First-principles data

formula, space group, system, theory, remark, net magnetization [μB/atom]
VSSe, -, free-standing 2D crystal, LDA, -, 0.1
NiSr2TeO6, #87, -, r2SCAN, not the ground state, 0.2
PtFe6Mn, #123, -1% uniaxial deformation along [110], PBEsol, -, 2.1
BaMnSe2O7, Ama2, -, PBE+U, -, 0.0
NdOBr, #67, -, PBEsol, -, 0.0
NiPtFe2, #47, "biaxial ε_∥ = +2%, (001) plane", PBEsol, -, 1.6
Ni5PtMn2, #47, same cell size and shape as Mn2CoNi5, PBE, -, 1.1
Cr3HfNa2O8, #166, -, PBE+U, -, 0.6
Al2Fe3Mo3C2, #115, at a pressure of 8 GPa, PBE, -, 0.5
FeGe2, #69, "biaxial ε_∥ = +1%, (110) plane", PBEsol, -, 0.0
CoMgTe2, #115, -, r2SCAN, not the ground state; doubtful, 0.7
Sn3VS8, -, "free-standing 2D crystal, both in-plane lattice constants changed by +0.75%", RPBE, "doubtful: the cells may be in different spin or electronic states, so their differences needn't come from the stated change", 0.1